MoO2Cl2 adsorbed on Mo(110) precovered with 10.7 O per nm², 1.12 nm² cell by rev-vdW-DF2 (remark: the layer rearranges into a higher form than its reference, and a lower one may exist; an adsorbed state may be short-lived; it may split as it lands; the layer has a lower arrangement that the search missed) => net Bader charge of the adsorbate -1.65 e, change in work function due to adsorption -0.04 eV, highest harmonic wavenumber of the adsorbate 594 cm-1
diamond cubic Si (Fd-3m), Au on Si's site next to C on Si's site, charge 0, spin 1/2, about Cs symmetry, nucleus: Si with 3 Si at 2.34 to 2.40 Å and 1 Au at 2.47 Å, 3.75 Å from the atom with the most spin, mean of 2 alike by DFT-HSE06 (remark: the isotropic part lacks core polarization) => eigenvalue of A(²⁹Si) closest to zero -22.5 MHz, intermediate-magnitude principal value of the ²⁹Si hyperfine tensor -24.3 MHz, ²⁹Si principal hyperfine coupling constant of largest magnitude -44.7 MHz